Simulation summary

Within RPBE, the (021) face of Si2Zr (Cmcm, orthorhombic) is found to have an adsorption energy of H by RPBE of -0.45 eV.
Within RPBE, the (112) face of Ac2AuPd5 (P4/mmm, tetragonal) is found to have an adsorption energy of H by RPBE of -0.59 eV, an adsorption energy of OH by RPBE of -0.59 eV and an adsorption energy of H less that of OH by RPBE of -0.01 eV.